InGaZnO₄ in P2/m, nitrogen-on-oxygen substitution complexed with an oxygen-site vacancy, ordered cations, at the O sites with nearest neighbours 2 Ga + 2 Zn (d_avg = 1.99 Å) and 2 Ga + 2 Zn (d_avg = 2.03 Å), spin moment 1 μB in the 0 charge state and 0 μB in the -1 charge state; DD-r2SCAN + one-dimensional multiphonon theory with HSE06 coupling (remark: one charge is never the lowest (negative U); such values missed their lab check badly, and real capture can be far faster); direct multiphonon capture cross-section at 300 K (electron capture at charge 0): 5.8e-14 cm²
TiCl₄ adsorbed on a bare anatase TiO₂(101) slab, adsorbed as the whole molecule, 0.86 per square nanometre; HSE06-D3//r2SCAN+rVV10 (remark: not checked against measurements); adsorption energy (negative if bound): -2.06 eV
monoclinic HfO₂, titanium interstitial, net magnetization 1 μB (q = -1), 0 μB (q = -2); DFT-r2SCAN (remark: one charge would lose its carrier to a band; such energies were too low in their lab check); vertical photoionization energy (electron release from charge -2): 0.54 eV
bare C54-TiSi2(001), reaction HfCp2Me2 → C12H15Hf* + H* (by C-H scission; HfCp2Me2 = bis(cyclopentadienyl)dimethylhafnium), 1.57 nm² cell; r2SCAN+rVV10 (remark: this method missed its lab check on barriers; a lower, reacted state exists; the slab has a lower form); activation barrier (from the adsorbed state): 0.64 eV
wurtzite GaN with O on 12.5% of the anion sites and compensating vacancies on 4.17% of the cation sites, stress-free, Ga46N42O6 cell; DFT-HSE06 (remark: not checked against measurements); static permittivity perpendicular to c (at fixed strain): 8.90; static permittivity along c (at fixed strain): 10.13
α-quartz SiO₂, boron-on-silicon substitution complexed with the copper interstitial, charge -1, spin 1/2, about C2 symmetry, nucleus: O with 2 Si at 1.61 to 1.62 Å, 3.39 Å from the atom with the most spin, mean of 2 alike; DFT-HSE06 (remark: this charge is never the stable one); net p spin on the atom (in its PAW sphere): 0.002 electrons
the reaction CH2C(O)O* → CH2CO* + O* on Pt(111); harmonic transition-state theory on r2SCAN+rVV10//rev-vdW-DF2 (remark: the same calculation in rev-vdW-DF2 missed its lab check on barriers); log10 of the forward rate constant in s⁻¹ (200 °C): 2.4; log10 of the forward rate constant in s⁻¹ (300 °C): 4.4; log10 of the forward rate constant in s⁻¹ (400 °C): 5.7; log10 of the backward rate constant in s⁻¹ (300 °C, per site at unit coverages): 4.4
reaction MoO2Br2* + SiH3* → MoO2Br* + SiH3Br* on Si-terminated hexagonal MoSi2(10-11); harmonic transition-state theory on RPBE//rev-vdW-DF2; log10 of the forward rate constant in s⁻¹ (200 °C, per site at unit coverages): -2.8; log10 of the forward rate constant in s⁻¹ (300 °C, per site at unit coverages): -0.1; log10 of the forward rate constant in s⁻¹ (400 °C, per site at unit coverages): 1.8; log10 of the backward rate constant in s⁻¹ (300 °C, per site at unit coverages): 0.7
clean (110) facet of Mo, reaction Si(OH)(OtBu)3 → C12H27O4Si* + H* (by O-H scission; Si(OH)(OtBu)3 = tris(tert-butoxy)(hydroxy)silane), surface cell area 1.12 nm²; RPBE//r2SCAN+rVV10 (remark: r2SCAN+rVV10 missed its lab check on barriers; crowded by its periodic images); transition-state energy (relative to the separated reactants): 1.02 eV
alpha-BeO, boron-on-beryllium substitution, defect charge -1, B relaxes away from the ideal site; r2SCAN + T-matrix (remark: not checked against measurements; the defect's scattering is probably a little low; a weak resonance can come from the cell's size); resonant phonon-scattering frequency: 4.8 THz
anatase TiO2 with 1 Mg for Ti and 1 W for Ti in 8 formula units, lowest arrangement found, stress-free; DFT (LDA) (remark: the same calculation in r2SCAN+rVV10 missed its lab check; these methods wrongly put other TiO2 phases below rutile); energy relative to the rutile phase: -41.4 meV per formula unit
GaN, sodium-on-gallium substitution, net magnetization 3 μB (q = +1), 2 μB (q = 0); DFT-r2SCAN (remark: the spin is unsure; such values missed their lab check); emission width at 0 K (electron capture at charge +1): 0.29 eV
unsupported 6-cation-layer Hf₀.₅Zr₀.₅O₂ (010) slab cleaved from the monoclinic P21/c phase, Hf and Zr ordered on alternate planes, bare slab with its in-plane cell relaxed, areas taken before relaxation; r2SCAN+rVV10 (remark: not checked against measurements; the k-mesh can miss a band edge); ionisation energy (face with the higher vacuum level): 8.31 eV; ionisation energy (face with the lower vacuum level): 8.28 eV; electron affinity (face with the higher vacuum level): 4.16 eV; electron affinity (face with the lower vacuum level): 4.13 eV; theoretical band gap (counting any surface states): 4.15 eV
P⁺ + I + 2e⁻ channel of gas-phase PI electron ionization; CCSD(T)//ωB97X-D3(BJ) (remark: not checked against measurements); thermochemical threshold energy at 0 K: 12.50 eV
reaction Ir(CH3C(O)CHC(CH2)O)* → Ir* + CH3C(O)CHC(CH2)O* on Si-terminated IrSi(011) (axes b < a < c); rev-vdW-DF2 (remark: this method puts whole depositions too far uphill); reaction energy (each species adsorbed separately): -0.16 eV
sapphire (Al₂O₃), cerium-on-aluminum substitution; DD-RSH-CAM (remark: less sure for a partly filled d or f shell; the host's gap may be too wide; not checked against measurements); transition level above valence band (+1/0): 5.13 eV; transition level below conduction band (+1/0): 4.85 eV
tBuNH2 adsorbed on bare Rh(111), coverage 1.01 per nm², intact; r2SCAN+rVV10; shortest bond from adsorbate N to surface Rh: 2.14 Å; largest change in C-N bond length on adsorption: 0.028 Å; largest change in C-H bond length on adsorption: 0.012 Å
CH₃NC(CH₂)NCH₂* decomposition to CH₃NCCH₂* + CH₂N* on an Si-terminated MnP-type RhSi(011) slab with axes labelled so that b < a < c; r2SCAN+rVV10//rev-vdW-DF2 (remark: not checked against measurements); reaction energy (each species adsorbed separately): 0.05 eV
solid Ga(py)Cl3, molecular crystal, space group P21/c, 4 formula units per primitive cell; rev-vdW-DF2; density: 1.904 g/cm³; lattice constant along the unique axis: 15.899 Å
amorphous Ga₂O₃, hydroxyl's H at interstitial H (charge +1); DFT-r2SCAN (remark: such values missed their lab check, which had only other elements; a learned potential made the glass; some sites include a lasting rearrangement of the glass); size of the quadrupole coupling C_Q of ²H (mean over 16 sites): 0.241 MHz; size of the quadrupole coupling C_Q of ²H (lowest of 16 sites): 0.172 MHz; size of the quadrupole coupling C_Q of ²H (highest of 16 sites): 0.292 MHz; scatter (1σ) of the size of the quadrupole coupling C_Q of ²H (over 16 sites): 0.045 MHz
monoclinic (P21/c) Hf0.5Zr0.5O2 with Si on 6.25% of the cation sites, clamped to the polar phase's (111) plane at -1% biaxial strain, in its own lowest orientation, one quasi-random Hf15Zr15Si2O64 cell; DFT-r2SCAN (remark: not checked against measurements; the monoclinic phase is strongly distorted); energy relative to the polar Pca21 film: -19.7 meV per formula unit
rutile SnO₂ in P4₂/mnm, tin-site vacancy, charge -1, spin 1/2, about C1 symmetry, nucleus: Sn with 6 O at 1.95 to 2.10 Å, 4.43 Å from the atom with the most spin; DD-PBE0 on HSE06 geometries (remark: the state is in doubt); net spin on the atom (in its Voronoi cell): 0.000 electrons
reaction Ru(tmm)* → Ru(CH2C(CH)CH2)* + H* on Ru(0001), tmm: trimethylenemethane; rev-vdW-DF2; C-H distance in the transition state (breaking bond): 1.57 Å; magnitude of the transition state's imaginary frequency (rigid slab): 807 cm-1; net Bader charge on the adsorbate in the transition state: -0.52 e; zero-point correction to the forward barrier: -0.10 eV
7-layer stack of BN in Ab Bc Ca Ab Bc Ca Ab stacking, stacking written from the bottom layer up, anion sites capitalized; HSE06 on r2SCAN+rVV10 geometries (remark: not checked against measurements); share of the valence band maximum on layer 6 from the bottom: 0.00 %; share of the valence band maximum on layer 7 from the bottom: 0.00 %; conduction band minimum relative to the vacuum above (at M): -0.877 eV; share of the conduction band minimum on layer 1 from the bottom: 0.00 %; share of the conduction band minimum on layer 2 from the bottom: 0.00 %; share of the conduction band minimum on layer 3 from the bottom: 3 %
OH-terminated a-MoO₃ (4.1 OH/nm²) as a model for molybdenum native oxide, reaction Ru(dmpd)2 → Ru(dmpd)* + dmpd* (Ru(dmpd)2 = bis(2,4-dimethylpentadienyl)ruthenium), surface cell area 1.46 nm²; optB88-vdW//r2SCAN+rVV10 (remark: not checked against measurements; one patch of a glass that a learned potential made); reaction energy (from the separated reactants to the adsorbed products, with the surface annealed): -0.33 eV
wurtzite GaN with 8.33% of the anions replaced by As, stress-free Ga₄₈N₄₄As₄ supercell, coherent polarization reversal via the layered hexagonal structure; HSE06 on r2SCAN+rVV10 geometries (remark: not checked against measurements); switching barrier: 532.2 meV per formula unit
amorphous Si₃N₄ with surface densities of 4.3 NH₂ and 4.3 NH per nm², reaction Ru(dmbd)(CO)3 → RuC9H10O3(NH2)* (in which the surface's Si-N bond parts, with what it took from the surface in brackets; Ru(dmbd)(CO)3 = tricarbonyl(2,3-dimethylbutadiene)ruthenium) at a full inhibitor layer of acetic acid (bound by AcOH + NH2* → C2H3O2* + NH3; 4.3 per nm²), 1.16 nm² surface unit cell, gas-phase pressure of 10 Pa; transition-state theory on r2SCAN+rVV10 (remark: not checked against measurements; its edge-sharing tetrahedra may be unusually reactive; one patch of a glass that a learned potential made; the slab has a lower form; with estimated vibrations); log10 of the net rate per site in s⁻¹, ignoring competing reactions (150 °C): -15.6; log10 of the net rate per site in s⁻¹, ignoring competing reactions (250 °C): -13.3; log10 of the net rate per site in s⁻¹, ignoring competing reactions (350 °C): -12.0
gaseous MoCl2(CO), name: carbonyldichloromolybdenum; B2GP-PLYP-D3(BJ)//ωB97X-D3(BJ) (remark: not checked against measurements; a ground state's spin is unsure); vertical ionization energy: 8.61 eV; adiabatic ionization energy: 8.08 eV; adiabatic electron affinity: 2.47 eV
amorphous In-Ga-Zn oxide (In:Ga:Zn = 1:3:2), O atom (bonded to 1 In, 1 Ga and 1 Zn; 3.29 Å from the defect) at an O vacancy holding one H (charge -1; as H on metal; the missing O was bonded to 2 In and 1 Ga; nearest metals In at 1.4 Å, In at 1.8 Å, Ga at 2.3 Å, Zn at 3.4 Å and Zn at 3.4 Å); DFT-r2SCAN (remark: such values missed their lab check; a learned potential made the glass; metals trap two of the electrons, and in HSE06 such forms are almost never as stable as charge +1); quadrupole coupling C_Q of ¹⁷O: 4.45 MHz; field-gradient asymmetry η: 0.70
Ni-site S at the (011) twin boundary in NiSi (MnP structure type), A = 0.66 nm² per solute; DFT-r2SCAN (remark: not checked against measurements); segregation energy from a substitutional site in bulk NiSi (negative if bound) (most stable site): -0.33 eV
reactant complex of the gas-phase reaction CH3C(O)OH + Si(OH)3(Si(OH)3) → SiH(OH)3 + Si(OH)3(OC(O)(CH3)), singlet; second reactant: a molecular model of an oxygen vacancy, which is an Si-Si bond; surface modeled: silica; PW6B95-D3(BJ)//ωB97X-D3(BJ) (remark: not checked against measurements); enthalpy at 298 K relative to the separated reactants: -52.4 kJ/mol
Re on Mo's site beside an adatom of H in free-standing monolayer 2H-MoSe2; r2SCAN+rVV10 (remark: the same atoms are lower as another defect; not checked against measurements); formation energy when neutral (from hcp Re, H2 gas and bcc Mo): 2.91 eV